crystal & space group & system & functional & result \\
\hline
w-BAs & - & -1.5% uniaxial strain along [0001] & CHGNet 0.3.0 (machine-learned potential) & E(ε) − E(0) 1.582 meV per atom; uniaxial tensile stress (negative in compression) -2.393 GPa \\
rhombohedral scandium indium nitride (ScInN₂) & R3m, no. 160 & -0.5% biaxial strain in the (0001) plane & PET-MAD-S 1.6+D3(BJ) (machine-learned potential) & E(ε) − E(0) 0.595 meV per atom; average in-plane stress (tensile positive) -1.333 GPa \\
hexagonal barium silicide (BaSi₂) & P6/mmm, no. 191 & -0.5% uniaxial strain along [11-20] & MACE-MPA-0 (machine-learned potential) & E(ε) − E(0) 0.074 meV per atom; uniaxial tensile stress (negative in compression) -0.191 GPa \\
zinc-blende AlAs & F4̄3m, no. 216 & +3% shear strain between [001] and [110] & MS2 & E(ε) − E(0) 3.727 meV per atom; shearing stress (τ) 1.730 GPa \\
tetragonal tin cadmium selenide (SnCd₄Se₅) & I4̄, no. 82 & +3% biaxial strain in the (001) plane, other dimensions held & PBEsol & E(ε) − E(0) 15.36 meV per atom; average in-plane stress (tensile positive) 2.591 GPa \\
monoclinic Ba₂BiTaO₆ & - & -2% uniaxial strain along [001] & r2SCAN & E(ε) − E(0) 3.355 meV per atom; uniaxial tensile stress (negative in compression) -3.377 GPa \\
rhombohedral scandium silver selenide (ScAgSe₂) & R3m, no. 160 & -1.5% uniaxial strain along [0001] & PET-OMat-S+D3(BJ) (machine-learned potential) & E(ε) − E(0) 1.581 meV per atom; uniaxial tensile stress (negative in compression) -1.401 GPa \\
trigonal indium aluminum nitride (InAl₂N₃) & P3̄m1, no. 164 & -0.8% uniaxial strain along [11-20] & PBEsol & E(ε) − E(0) 0.817 meV per atom; uniaxial tensile stress (negative in compression) -3.164 GPa \\